Calculated properties

crystal	symmetry	case	functional	work function [eV]
Co4ZnAl5	P4/mmm	(110) surface, 6.0 Å film	DFT-PBEsol	4.8